Crystal; Space group; System; expt.; Method; Remark; Calculated band-gap energy [eV]
M'-lutetium tantalate; P2/c; -; -; HSE06 hybrid DFT; -; 5.68
Al₈N₇As; Fmm2; -; -; GW (G₀W₀@r2SCAN); -; 2.14
SrTi₃O₇; P2₁/m; -; -; evGW0@r2SCAN; -; 4.82
Nb₃WMo₃; Fmm2; -; -; DFT (PBEsol); -; 0.00
Rh₂In₂Sn; P3̄m1; -; -; vdW-DF3-opt1; -; 0.00
21R-SiC; R3m; +4.5% shear strain between [1-100] and [11-20]; unstrained SiC (21R, R3m): band gap 2.86 eV (exciton energy gap, at 4.2 or 6 K); HSE06 hybrid DFT; -; 2.33
gallium vanadate; Cmcm; -; -; MS1; -; 3.60
FeCoMn; Pnma; +2% uniaxial deformation along [010]; -; HSE06 hybrid DFT; -; 0.00
yttrium monotelluride; P6̄m2; -; YTe (Fm-3m): band gap 0 eV (a metal, no gap); DFT (PBEsol); -; 0.00
GeTe2; P41212; -; GeTe2 (amorphous): optical gap 0.85 eV (film, as-deposited by vacuum evaporation, Tauc plot); GW (G₀W₀@HSE06); -; 1.30
La₄PdPtN₄; Cmmm; -; -; r2SCAN meta-GGA; doubtful: the gap is so narrow that the bands may be crossed or inverted; 0.12
Pb₂Cd₃SnSe₆; P3m1; -; -; M11; -; 4.06
ordered Sn₀.₈Ge₀.₂S₀.₈Se₁.₂; P3m1; -; -; B3PW91; -; 1.07
Sc4Bi3Se; Cmmm; -; -; mBEEF; -; 0.00
Hf3TeS5; P31m; -; -; r2SCAN meta-GGA; -; 1.09
ordered In₀.₄Ga₀.₆P₀.₈Sb₀.₂; R3m; -4.5% uniaxial deformation along [112̄0]; -; PBEsol+D3; -; 0.00
Ti₂TaAl₃; Cmmm; -; -; LDA (VWN); -; 0.00
NbCo2; P63/mmc; -0.8% biaxial strain in the (0001) plane; unstrained NbCo2 (MgCu2 type, Fd-3m): band gap 0 eV (a metal, no gap); HISS; -; 0.00
Kr; Fm-3m; at 2 GPa; Kr (solid) at ambient pressure: band gap 11.6 eV (ionization to conduction band bottom); GLLB-SC; -; 12.06
BaRhSi; P2₁3; (110) biaxial strain, ε = -3%; -; r2SCAN meta-GGA; -; 0.00
ordered Sr₅N₂Se₀.₅S₁.₅; P1; -; -; AM05; -; 0.81
Ir₂Ni; Cmmm; -; -; HSE06 hybrid DFT; -; 0.00
TiPt2S3Se3; P3m1; on the lattice of ZrPt2S3Se3; -; HSE06+D3; -; 0.78
CoNiP; P4/nmm; (100) biaxial strain, ε = -3%; -; SCAN; -; 0.00